DFT-r2SCAN gives cubic boron monoarsenide (F-43m) a calculated density of 5.20 g cm⁻³, an energy above the lowest-energy combination of other phases of 19 meV/atom and a cohesive energy per atom of 4.63 eV/atom. As measured, BAs (F-43m) has a density of 5.22 g/cm³ (zincblende, 300 K).